ordered Cd0.8Zn0.2S0.2Te0.8 (No. 160) (under biaxial strain of -0.5% in the (11-20) plane) was studied in PET-MAD-S 1.6 (machine-learned potential), where its total energy per atom referenced to zero strain equals 0.406 meV per atom and its average in-plane normal stress (+ tensile, − compressive) equals -0.382 GPa.
Al2 In1 N3 (No. 119) (uniaxial [110] strain of -1.5%) was studied in GGA-PBEsol, where its total energy per atom referenced to zero strain equals 1.256 meV per atom and its uniaxial stress (+ tensile, − compressive) equals -2.094 GPa.
L12-ordered Fe3Pt ((111) biaxial strain, ε∥ = +3%, ε⊥ = 0) was studied in LDA (remark: doubtful), where its total energy per atom referenced to zero strain equals 42.63 meV per atom and its average in-plane normal stress (+ tensile, − compressive) equals 9.620 GPa.
Within PET-MAD-S 1.6 (machine-learned potential), H6 Hf1 K2 (No. 189) (under biaxial strain of +1.5% in the (0001) plane) is found to have a total energy per atom referenced to zero strain of 1.584 meV per atom and an average in-plane normal stress (+ tensile, − compressive) of 1.337 GPa.
Hf1 N1 Zr2 (No. 5) (uniaxial [100] strain of -1%) was studied in MACE-MPA-0 (machine-learned potential), where its total energy per atom referenced to zero strain equals 0.924 meV per atom and its uniaxial stress (+ tensile, − compressive) equals -1.644 GPa.
infinite-layer LaNiO2 (under biaxial strain of -1% in the (100) plane) was studied in HSE (remark: doubtful), where its total energy per atom referenced to zero strain equals 2.480 meV per atom and its average in-plane normal stress (+ tensile, − compressive) equals -3.076 GPa.
GaAl3N4 (Amm2) (-1% biaxial strain in the (001) plane) was studied in GGA-PBEsol, where its total energy per atom referenced to zero strain equals 1.900 meV per atom and its average in-plane normal stress (+ tensile, − compressive) equals -2.803 GPa.
Cs2SeI4 (I4/mmm) (-3% biaxial strain in the (001) plane) was studied in TM, where its total energy per atom referenced to zero strain equals 4.893 meV per atom and its average in-plane normal stress (+ tensile, − compressive) equals -0.560 GPa.